Computed values

Q: What does PBEsol give for the (010) surface of Ge5Si in P21/m (4.0 Å film, hydrogen-capped)?
A: The surface energy relative to the bulk and H2 molecules is 0.282 J/m².

Q: What does revTPSS give for the (110) surface of Si in P21/m (9.7 Å film, hydrogen-capped) (remark: doubtful: it includes the strain energy of another functional's geometry)?
A: The surface energy relative to the bulk and H2 molecules is 0.034 J/m².

Q: What does PBEsol give for the (100) surface of SnGe₂ in I4̄m2 (8.4 Å slab, dangling bonds saturated with H)?
A: The surface energy relative to the bulk and H2 molecules is 0.377 J/m².

Task: estimate the PBEsol result for the (112̄0) surface of SnGe₃ in R3m (8.3 Å slab, dangling bonds saturated with H).
Answer: surface energy relative to the bulk and H2 molecules 0.356 J/m²

Task: estimate the HSE06 result for the (010) surface of Sn₂GeSi in Pm (6.4 Å slab, dangling bonds saturated with H) (remark: doubtful: it includes the strain energy of another functional's geometry).
Answer: surface energy relative to the bulk and H2 molecules 0.259 J/m²

Task: estimate the r²SCAN+rVV10 result for the (110) surface of SiSn in I2₁3 (10.1 Å slab, dangling bonds saturated with H) (remark: doubtful: it includes the strain energy of another functional's geometry).
Answer: surface energy relative to the bulk and H2 molecules 0.422 J/m²